Simulation summary

At the DFT-PBEsol level, a 2D form of Ga₄In₂Se₃S₃ shows a mixing enthalpy ΔH_mix with respect to In₂SeS and Ga₂SeS in the same 2D structure of 8.969 meV atom⁻¹.